Computed values

VW2N3 (R32), R32 order with 67% unlike pairs by LDA -> lattice constant a 4.836 Å, lattice constant c 8.268 Å, density 13.70 g/cm³, mean distance to the nearest neighbour 2.108 Å
NbBiSr2O6 (Pmm2) by SevenNet-l3i5 (machine-learned potential) -> volume 17.6 Å³/atom